Computed values

Crystal, Space group, Method, Theoretical energy gap [eV]
lithium niobium molybdenum boride (Li3Nb3Mo4B20), Imm2, DFT (r2SCAN), 0.00
gallium ruthenium oxide (GaRuO4), I4_1md, hybrid DFT (HSE06), 1.48
beta-LiUO2(AsO4), P-1, DD-r2SCANH with spin-orbit coupling, 6.11
strontium silver gallium selenide (SrAg3GaSe4), P1, DFT (r2SCAN), 0.68